First-principles data

| compound | symmetry | method | average DOS within approximately ±0.4 eV of the Fermi level [states/eV per atom] |
|---|---|---|---|
| Cu8In3Sn | P3m1 | PBEsol | 0.270 |